DFT results

Cd6SSe5 [P3m1] (+2.25% shear strain between [0001] and [11-20]) was studied in PBE, where its E<sub>strained</sub> − E<sub>unstrained</sub> equals 0.598 meV atom⁻¹ and its shear stress equals 0.289 GPa.

Within PBE+SOC, cesium [Im-3m, cubic] (ε<sub>biax</sub> = -3% in the (111) plane) (remark: doubtful) is found to have an E<sub>strained</sub> − E<sub>unstrained</sub> of 5.671 meV atom⁻¹.

Within PET-OMAD-S+D3(BJ) (machine-learned potential), ScAlN2 [P4/mmm] (+1.6% biaxial strain in the (100) plane, other dimensions held) is found to have an E<sub>strained</sub> − E<sub>unstrained</sub> of 8.273 meV atom⁻¹ and a mean in-plane stress σ<sub>∥</sub> (positive = tensile) of 8.373 GPa.

Within PBE+SOC, a 2D sheet of SSeW (biaxially strained in plane by +1%) is found to have an E<sub>strained</sub> − E<sub>unstrained</sub> of 2.849 meV atom⁻¹ and an average in-plane stress (tensile positive) of 1.522 N/m.

Se<sub>8</sub>TaW<sub>3</sub> [Pmm2, orthorhombic] (ε<sub>biax</sub> = -1.5% in the (010) plane) was studied in PBE+D3(BJ), where its E<sub>strained</sub> − E<sub>unstrained</sub> equals 6.791 meV atom⁻¹ and its mean in-plane stress σ<sub>∥</sub> (positive = tensile) equals -3.609 GPa.

hexagonal lanthanum oxysulfide (ε<sub>biax</sub> = +1.5% in the (0001) plane) was studied in MACE-MPA-0 (machine-learned potential), where its E<sub>strained</sub> − E<sub>unstrained</sub> equals 4.250 meV atom⁻¹ and its mean in-plane stress σ<sub>∥</sub> (positive = tensile) equals 2.200 GPa.

Al<sub>2</sub>Ga<sub>2</sub>InP<sub>6</sub>Y [Cm, monoclinic] ((010)-plane biaxial strain: -2.4%, cell clamped out of plane) was studied in PBEsol, where its E<sub>strained</sub> − E<sub>unstrained</sub> equals 14.78 meV atom⁻¹ and its mean in-plane stress σ<sub>∥</sub> (positive = tensile) equals -4.430 GPa.

Within PBEsol, YSc2AlN4 [I-4m2] (+0.75% biaxial strain in the (001) plane) is found to have an E<sub>strained</sub> − E<sub>unstrained</sub> of 1.484 meV atom⁻¹ and a mean in-plane stress σ<sub>∥</sub> (positive = tensile) of 2.902 GPa.